DFT results

formula	space group	theory	result
Y4Nb3O12(AsO4)	C2	r2SCAN+rVV10	E<sub>form</sub> -3.31 eV per atom
IMoTe<sub>4</sub>	P-1	r2SCAN, averaged at 300 K	direction-averaged hole mass 0.67 m₀
La<sub>3</sub>P<sub>8</sub>Th<sub>5</sub>	C2/m	r2SCAN	net spin moment 0.00 Bohr magnetons per atom
BaCaAs2O7	P-1	r2SCAN	volume 15.1 Å³ per atom
LiAlBr4	P21/m	r2SCAN	frequency of the highest optical mode at q = 0 neglecting LO–TO splitting 420 cm^-1; wavenumber of the most intense Raman band in the 120–400 cm⁻¹ region 209 cm^-1; dS/dΩ of the strongest Raman line within 120–400 cm⁻¹ 141.4 10⁻⁹ per cm and steradian; total Raman efficiency S<sub>tot</sub> in the 120–400 cm⁻¹ window without LO lines 204.3 10⁻⁹ per cm and steradian; integrated intensity of the strongest Raman peak between 120 and 400 cm⁻¹ relative to the whole spectrum 44 %
AgBaNaZn	R3m	r2SCAN	volume 30.4 Å³ per atom
IrO<sub>4</sub>Pt	Cmmm	r2SCAN	volume 10.8 Å³ per atom
ordered TlI<sub>0.5</sub>Cl<sub>0.5</sub>	Fm-3m	G0W0 with spin-orbit coupling	calculated bandgap 2.11 eV
Al<sub>2</sub>SiTi	I-4m2	PBEsol	net spin moment 0.00 Bohr magnetons per atom
AsCdHSr	P3m1	r2SCAN	ρ 5.35 g/cm3; energy relative to the most stable decomposition products 32 meV atom⁻¹; cohesive energy 2.75 eV per atom
CsO<sub>12</sub>S<sub>3</sub>SbZn	P6<sub>3</sub>	r2SCAN	maximum longitudinal piezoelectric constant e<sub>33</sub> 1.03 C/m²; maximum e<sub>31</sub>,f 0.53 C/m²; maximum energy harvesting figure of merit e<sub>31</sub>,f²/ε 2.6 GPa
NaO<sub>3</sub>Pb<sub>2</sub>Rb	R32	r2SCAN	calculated bandgap 2.60 eV
Ca<sub>3</sub>H<sub>4</sub>Pb<sub>7</sub>Tl<sub>2</sub>	P4/mmm	r2SCAN+rVV10	ρ 8.67 g/cm3; energy relative to the most stable decomposition products 56 meV atom⁻¹; cohesive energy 2.97 eV per atom; Fermi-level density of states 0.29 per eV per atom
HgO<sub>5</sub>Te<sub>2</sub>	P2<sub>1</sub>	r2SCAN+rVV10	calculated direct band gap 2.67 eV
Cl<sub>4</sub>Cs<sub>2</sub>H<sub>2</sub>Sn	C2/m	r2SCAN+rVV10, calibrated	IS (119Sn) 1.38 mm/s
beta-BaCu<sub>2</sub>S<sub>2</sub>	-	PBE	m*<sub>e</sub> along the lightest axis 0.218 m₀; effective electron mass m<sub>n</sub>* in the direction of largest mass 2.72 m₀; electron density-of-states effective mass 0.451 m₀; energy separation to the next conduction band at the CBM 0.80 eV; effective hole mass m<sub>h</sub>* along the direction of smallest mass 1.476 m₀; m<sub>h</sub>* along the heaviest direction 2.738 m₀